Compound & Space group & Functional & Average nearest-neighbor distance at the 6-coordinate Ti site [Å] \\
\hline
Hf2TiGeO8 & P2/m, monoclinic & PBEsol & 1.974 \\